With SevenNet-0 (machine-learned potential), we obtain for W2MoB2 [P4/mbm] an enthalpy of formation of -0.4 eV per atom.